Q: What does r2SCAN+rVV10 give for Ba₄Sb₄Se₁₁ in No. 58?
A: The dNN(Se–Se) is 2.39 Å, the closest Sb–Se contact distance is 2.55 Å and the closest Ba–Se contact distance is 3.29 Å.

Q: What does r2SCAN give for UCrB₄ in No. 55?
A: The dNN(B–B) is 1.72 Å, the closest Cr–B contact distance is 2.26 Å and the closest U–B contact distance is 2.61 Å.

Task: estimate the r2SCAN result for Ta₃Co₅ in No. 63.
Answer: closest Ta–Co contact distance 2.47 Å and dNN(Co–Co) 2.52 Å

Q: What does r2SCAN give for MgTiNiRh in No. 216?
A: The closest Mg–Ni contact distance is 2.63 Å, the closest Mg–Rh contact distance is 2.63 Å and the closest Ti–Ni contact distance is 2.63 Å.